Calculated properties

[transition-state theory on r2SCAN+rVV10] H-covered Si(001)-2×1, reaction Si2H6(g) + H* → Si2H5* + H2(g) (exchange with a surface group; the molecule's Si atom gives one of its own H atoms to the leaving group, and takes the surface's) at a surface Si atom, 2.36 nm² cell (remark: not checked against measurements): log10(k/s⁻¹) from the adsorbed state at 800 °C = 4.0
[transition-state theory on HSE06-D3(BJ)//r2SCAN+rVV10] Cl-terminated Si(001)-(2×1) under −1.5% in-plane strain, reaction Ge (second layer) + Si (top layer) → Ge (top layer) + Si (second layer) (direct exchange between the top two layers; the two bonded atoms swap places directly, with no adatom or vacancy to help), A = 2.29 nm² per surface cell (remark: not checked against measurements): log10 k (k in s⁻¹) at 400 °C = -13.9, log10 k (k in s⁻¹) at 600 °C = -7.6, log10 k (k in s⁻¹) at 800 °C = -3.6, log10 k (k in s⁻¹) at 1000 °C = -0.9
[transition-state theory on r2SCAN+rVV10] alpha-cristobalite SiO2 (101) surface, single silanol coverage 4.9 /nm², reaction O-H* + Ru(EtCp)(dmpd) → O-Ru(dmpd)* + EtCpH (first ligand exchange; dmpd = 2,4-dimethylpentadienyl), A = 1.63 nm² per surface cell (remark: this method missed its lab check on barriers; the products lie above the transition state): log10(k/s⁻¹) from the adsorbed state at 100 °C = -10.5, log10(k/s⁻¹) from the adsorbed state at 200 °C = -5.6, log10(k/s⁻¹) from the adsorbed state at 300 °C = -2.4, log10(k/s⁻¹) from the adsorbed state at 400 °C = -0.2